Computed values

| Compound | Symmetry | System | Functional | Result |
|---|---|---|---|---|
| KO | Cmce | (110) surface, 4.8 Å film | DFT (PBEsol) | calculated band gap 1.29 eV |
| Au2Ag | I4/mmm | neutral B interstitial, 27-atom cell | DFT (PBEsol) | DOS near E$_F$ (about ±0.4 eV) 0.302 states/eV per atom |
| CdCoOS | P4/nmm, tetragonal | (100) facet, 11.2 Å film | DFT-LDA | magnetization M 0.50 μB/atom |
| MoN | P6$_3$/mmc, hexagonal | O atom occupying a N lattice site, 6.25% O | r2SCAN meta-GGA | DOS near E$_F$ (about ±0.4 eV) 0.434 states/eV per atom |